## amorphous InGaZnO$_{4}$ quenched at 3 K/ps, O atom (neighbours Ga at 1.90 Å (which has 4 O), In at 2.20 Å (7 O), In at 2.21 Å (6 O), In at 2.57 Å (6 O); 3.27 Å from the defect) at an O vacancy (charge 0; the missing O was bonded to 2 Ga and 1 Zn; nearest metals Ga at 1.4 Å, Zn at 1.4 Å, Ga at 2.1 Å, Zn at 3.5 Å and Zn at 3.6 Å), 1 eV line broadening, absolute energy scale set by the measured peak of ZnO
LAK with a full core hole on r2SCAN geometries results
remark: such values missed their lab check; a learned potential made the glass
O K-edge absorption threshold (taken at a cross-section of 0.25 Mb): 531.81 eV
center of gravity of the O K-edge absorption from 528 to 548 eV: 538.14 eV
O K-edge XAS peak position (1st of 3 peaks): 533.1 eV
O K-edge absorption peak energy (2nd of 3 peaks): 536.8 eV
position of the 3rd of 3 oxygen K-edge X-ray absorption peaks: 538.6 eV